We ran PBEsol on C1 Hf2 Zr2 [P$\bar{3}$m1, #164] and found that its stiffness matrix element C33 is 212.6 GPa, its stiffness matrix element C44 is 43.63 GPa, its Voigt-Reuss-Hill Poisson ratio ν$_{VRH}$ is 0.279, its longitudinal wave speed c$_L$ in a polycrystal is 4.570 km s⁻¹, its transverse wave speed c$_T$ in a polycrystalline solid is 2.529 km s⁻¹ and its Debye temperature from elastic wave velocities is 316.8 K.